Simulation summary

- AlGa4As5 (R3m): AMSET (on r2SCAN's bands) electron mobility (μe) of the cell's absorber 5485.0 cm² V⁻¹ s⁻¹, hole mobility in the cell 332.4 cm² V⁻¹ s⁻¹